Calculated properties

VTiO<sub>4</sub> [Cmmm, No. 65], (010)-oriented surface, 6.6 Å film by DFT (PBEsol) -> net magnetic moment 0.2 μB per atom
ordered Mg<sub>0.5</sub>Cd<sub>0.5</sub>S [R3m, No. 160], (11-20)-oriented surface, 8.1 Å film by HSE06@PBE -> ionization potential 7.0 eV
ordered ZnS<sub>0.5</sub>Se<sub>0.5</sub> [R3m, No. 160], (11-20)-oriented surface, 7.8 Å film by HSE06@PBE -> ionization potential 6.6 eV
zinc-blende GaAs [F-43m], (110) surface, 10.0 Å film by AM05 -> ionization potential 4.8 eV [measured: ionisation energy 5.47 eV ((110) face, 300 K, photoelectric threshold)]
InScYN<sub>3</sub> [Imm2, No. 44], (010)-oriented surface, 7.0 Å film by DFT (r2SCAN) -> mean distance to the nearest neighbour 2.293 Å, distance between the film's outermost nuclei 4.708 Å, shortest distance between two atoms 2.239 Å
Ni<sub>2</sub>LaGe<sub>2</sub> [I4/mmm, No. 139], (100)-oriented surface, 8.3 Å film by DFT (r2SCAN) -> work function 4.0 eV
SnTiSr<sub>2</sub>O<sub>6</sub> [P4/mmm, No. 123] by rigid-ion Morse (force field) -> volume 13 Å³ per atom
epsilon-InAu<sub>3</sub>, (100)-oriented surface, 9.4 Å film by SevenNet-0 (machine-learned potential) -> surface energy 0.4 J/m²